First-principles data

InGaZnO₄ (amorphous), O atom (neighbours Zn at 1.89 Å (which has 3 O), In at 2.04 Å (6 O), In at 2.13 Å (5 O); 3.41 Å from the defect) at an O vacancy holding one H (charge 0; as H on metal; the missing O was bonded to 1 In, 1 Ga and 1 Zn; nearest metals In at 1.9 Å, Zn at 2.0 Å, Ga at 2.3 Å, In at 2.8 Å and In at 3.5 Å) by HSE06 on r2SCAN geometries (remark: not checked against measurements; a learned potential made the glass; it may ionize in a larger cell; this form is never the stable one in HSE06) → isotropic ¹⁷O hyperfine coupling -58.5 MHz, principal ¹⁷O hyperfine value (smallest in size) -50.6 MHz, principal ¹⁷O hyperfine value (middle in size) -51.3 MHz, principal ¹⁷O hyperfine value (largest in size) -73.7 MHz